Simulation summary

| compound | symmetry | system | method | remark | result |
|---|---|---|---|---|---|
| monoclinic HfO2 | P21/c | La on Hf's site next to interstitial Cu, charge +1, spin 1/2, about C1 symmetry, nucleus: O with 1 Cu at 1.91 Å and 3 Hf at 2.13 to 2.20 Å, 1.91 Å from the atom with the most spin | PBEsol on HSE06 geometries | - | ¹⁷O hyperfine coupling (A$_{xx}$ + A$_{yy}$ + A$_{zz}$)/3 -27.4 MHz; uniaxial hyperfine constant b of the oxygen-17 nucleus (A∥ = a + 2b) -19.7 MHz; ¹⁷O quadrupolar coupling constant C$_Q$ -3.61 MHz; ∫(ρ↑ − ρ↓) dV over the atom's Voronoi cell 0.117 electrons |
| alpha-Al2O3 | R-3c | interstitial Ni, charge +3, spin 1/2, about Ci symmetry, nucleus: O with 4 Al at 1.84 to 1.99 Å, 4.63 Å from the atom with the most spin, mean of 2 alike | r2SCAN on HSE06 geometries | in a test radical the isotropic part was over 25% off the all-electron value | ¹⁷O hyperfine coupling (A$_{xx}$ + A$_{yy}$ + A$_{zz}$)/3 -2.14 MHz; uniaxial hyperfine constant b of the oxygen-17 nucleus (A∥ = a + 2b) -0.92 MHz |